DFT results

With SevenNet-l3i5 (machine-learned potential), we obtain for the (001) surface of LiAlO2 (space group P41212) (4.7 Å film) a specific surface energy of 1.58 J m⁻². Calculations on the (001) surface of GeSiO4 (space group P21) (7.0 Å film) with PET-OMAD-S (machine-learned potential) yield a specific surface energy of 1.55 J m⁻². Calculations on the (111) surface of Ir2P (space group Fm-3m) (6.5 Å film) with DFT (PBE) yield a specific surface energy of 1.83 J m⁻². Calculations on the (11-20) surface of SrCu2Ga (space group R-3m) (8.4 Å film) with PET-MAD-S 1.6 (machine-learned potential) yield a specific surface energy of 1.08 J m⁻². Calculations on the (11-20) face of InNbTiC (space group P-6m2) (d_slab = 7.9 Å) with DFT (PBEsol) (remark: doubtful: it includes the strain energy of another functional's geometry) yield a specific surface energy of 2.44 J m⁻². Calculations on the (110) face of NiRu (space group P4/mmm) (d_slab = 7.3 Å) with DFT (r2SCAN) yield a specific surface energy of 2.81 J m⁻². In experiments on W (Im-3m), the mean surface energy is 2.8 J/m² (crystal-vapor). Calculations on the (110) surface of W (space group Im-3m) (6.7 Å film) with DFT (PBEsol) yield a specific surface energy of 3.68 J m⁻². Calculations on the (001) face of tetragonal stannous fluoride (d_slab = 10.2 Å) with DFT (PBEsol) yield a specific surface energy of 0.19 J m⁻². Calculations on the (110) face of cubic FeVSb (d_slab = 10.1 Å) with DFT (LDA) (remark: doubtful: it includes the strain energy of another functional's geometry) yield a specific surface energy of 2.28 J m⁻². Calculations on the (001) face of RuO2 (ruthenium dioxide) (space group P4_2/mnm) (d_slab = 20.1 Å) with DFT (PBE) (remark: doubtful: it includes the strain energy of another functional's geometry) yield a specific surface energy of 1.69 J m⁻². With DFT (PBE), we obtain for the (101) face of Co2SrAs2 (space group I4/mmm) (d_slab = 11.1 Å) a specific surface energy of 0.91 J m⁻². With MACE-MPA-0+D3(BJ) (machine-learned potential), we obtain for the (100) face of tetragonal rutile tin dioxide (d_slab = 7.3 Å) a specific surface energy of 1.48 J m⁻². With optB88-vdW, we obtain for the (101) face of Cu2BaAs2 (space group I4/mmm) (d_slab = 11.8 Å) (remark: doubtful: it includes the strain energy of another functional's geometry) a specific surface energy of 0.76 J m⁻². Calculations on the (11-20) face of ordered In0.5Ga0.5N (space group P3m1) (d_slab = 6.7 Å) with DFT (PBEsol) yield a specific surface energy of 1.38 J m⁻². Calculations on the (100) face of ordered Hf0.5Zr0.5O2 (space group Pmmn) (d_slab = 3.6 Å) with DFT (PBE) yield a specific surface energy of 0.86 J m⁻². Calculations on the (11-20) surface of Cd2PI (space group R3m) (8.7 Å film) with DFT (PBE) (remark: doubtful: it includes the strain energy of another functional's geometry) yield a specific surface energy of 0.19 J m⁻².